Computed values

At the DFT-r2SCAN level, BaLaZnIn₃ in #156 shows a volume of 30.0 Å³/atom.

At the DFT-PBEsol level, MnGa₄ in #58 (remark: not the ground state) shows a volume of 17.1 Å³/atom.

At the DFT-r2SCAN level, B₃PAsSb in #44 (at 9 GPa) shows a volume of 13.5 Å³/atom.

At the r²SCAN+SOC level, PtRh in #59 shows a volume of 14.5 Å³/atom.

At the rVV10 level, 1T-zirconium ditelluride in #164 (+4.5% uniaxial strain along [1-100]) shows a volume of 32.1 Å³/atom.

At the DFT-PBEsol level, BeMgCd2TeSe3 in Cm shows a volume of 25.8 Å³/atom.

At the DFT-r2SCAN level, Pb₅Ge₄Si₃ in #156 shows a volume of 28.6 Å³/atom.

According to r²SCAN+rVV10, CoIrGe₂ in #26 has a volume of 13.9 Å³/atom.

At the SevenNet-0 (machine-learned potential) level, Pb₃Sn₂S₃Se₂ in #160 (at 2 GPa) shows a volume of 26.4 Å³/atom.

According to DFT (LDA), Cd2AsI in I-42d has a volume of 32.2 Å³/atom.

At the r²SCAN+SOC level, TaSi in Pnma (+0.5% uniaxial strain along [001]) shows a volume of 15.2 Å³/atom.

At the HISS+SOC level, Cd₄Se₃Te in #160 shows a volume of 30.0 Å³/atom.

At the DFT-PBEsol level, In4BAs2PSb2 in Cm (-0.8% biaxial strain in the (001) plane) shows a volume of 26.1 Å³/atom.

According to DFT-PBEsol, In₄PSb₃ in #160 (-4.5% biaxial strain in the (0001) plane) has a volume of 30.3 Å³/atom.

According to DFT-HSE06, Al₂GeS in #122 (-1% biaxial strain in the (110) plane) has a volume of 21.7 Å³/atom.

According to MACE-MPA-0 (machine-learned potential), TiMnAl₂ in #123 has a volume of 14.9 Å³/atom.

At the DFT-PBEsol level, Na₂HfBrI₅ in #107 shows a volume of 42.7 Å³/atom.

At the PET-OMat-S (machine-learned potential) level, MgTaF₆ in #225 shows a volume of 16.0 Å³/atom.

At the MACE-MPA-0 (machine-learned potential) level, Na₂OsZnC₆N₆ in #225 shows a volume of 18.9 Å³/atom.

At the DFT-r2SCAN level, CdIn2S2Se2 in C2 shows a volume of 27.8 Å³/atom.

According to BEEF-vdW, BeMg₃S₄ in #215 has a volume of 20.7 Å³/atom.

At the DFT-PBEsol level, CdHg₅S₄Te₂ in #156 (+2% uniaxial strain along [11-20]) shows a volume of 28.2 Å³/atom.

According to SevenNet-l3i5 (machine-learned potential), Fe₂Pd₃Au in #123 has a volume of 15.0 Å³/atom.

According to PET-OMAD-S (machine-learned potential), V₃Mo₂Ru in #123 has a volume of 13.7 Å³/atom.